Task: estimate the r2SCAN+rVV10 result for glassy Hf0.79Al0.21O1.7N0.13 (remark: a learned potential made the glass).
Answer: density 8.529 g/cm³, Young's modulus 151 GPa, mean coordination of the cations 5.99, mean bond length 2.061 Å and formation energy -3.47 eV/atom

Q: What does r2SCAN+rVV10 give for glassy Al0.55Si0.28Hf0.17O0.84N0.59 (remark: a learned potential made the glass)?
A: The density is 4.527 g/cm³, the Young's modulus is 180 GPa, the mean coordination of the cations is 4.58, the mean bond length is 1.880 Å and the formation energy is -2.39 eV/atom.

Q: What does r2SCAN+rVV10 give for glassy Ta2O5-doped GeO2 (22.7 mol% Ta2O5) (remark: a learned potential made the glass)?
A: The density is 5.234 g/cm³, the Young's modulus is 64.0 GPa, the mean coordination of the cations is 4.61, the mean bond length is 1.837 Å and the formation energy is -2.24 eV/atom.

Q: What does a learned potential give for glassy Se44Ge30S18Ga8?
A: The density is 4.043 g/cm³, the number density is 35.86 atoms/nm³ and the mean coordination is 2.818.

Q: What does r2SCAN+rVV10 give for amorphous Y90Si10 oxide (remark: a learned potential made the glass)?
A: The density is 4.931 g/cm³, the Young's modulus is 107 GPa, the mean coordination of the cations is 5.99, the mean bond length is 2.247 Å and the formation energy is -3.75 eV/atom.

Task: estimate the r2SCAN+rVV10 result for glassy SiO2/Al2O3/Nb2O5-doped HfO2 (13.3 mol% SiO2, 6.1 mol% Al2O3 and 4.4 mol% Nb2O5) (remark: a learned potential made the glass).
Answer: density 7.575 g/cm³, Young's modulus 136 GPa, mean coordination of the cations 5.92, mean bond length 2.036 Å and formation energy -3.49 eV/atom

Task: estimate the r2SCAN+rVV10 result for glassy HfO2-SiO2-Al2O3 (34.9 mol% SiO2 and 16.3 mol% Al2O3, balance HfO2) (remark: a learned potential made the glass).
Answer: density 5.632 g/cm³, Young's modulus 110 GPa, mean coordination of the cations 5.09, mean bond length 1.917 Å and formation energy -3.33 eV/atom

Q: What does r2SCAN+rVV10 give for glassy Y2O3/La2O3-doped HfO2 (9.2 mol% Y2O3 and 6.4 mol% La2O3) (remark: a learned potential made the glass)?
A: The density is 8.334 g/cm³, the Young's modulus is 124 GPa, the mean coordination of the cations is 6.39, the mean bond length is 2.184 Å and the formation energy is -3.77 eV/atom.

Task: estimate the r2SCAN result for a-Co63Fe27Hf5Ta5 (remark: a learned potential made the glass).
Answer: density 9.666 g/cm³, mean coordination 12.6, mean bond length 2.589 Å and formation energy 0.0235 eV/atom

Q: What does r2SCAN+rVV10 give for glassy Al2O3/TiO2-doped HfO2 (9.3 mol% Al2O3 and 5.5 mol% TiO2) (remark: a learned potential made the glass)?
A: The density is 8.355 g/cm³, the Young's modulus is 146 GPa, the mean coordination of the cations is 6.07, the mean bond length is 2.062 Å and the formation energy is -3.62 eV/atom.

Q: What does r2SCAN+rVV10 give for glassy Se84Sb16 (remark: a learned potential made the glass)?
A: The density is 4.660 g/cm³, the Young's modulus is 14.7 GPa, the mean coordination is 2.22, the mean bond length is 2.493 Å and the formation energy is -0.000226 eV/atom.

Task: estimate the r2SCAN+rVV10 result for glassy Ge40Te31As20P9 (remark: a learned potential made the glass).
Answer: density 5.153 g/cm³, Young's modulus 33.1 GPa, mean coordination 3.09, mean bond length 2.572 Å and formation energy 0.0926 eV/atom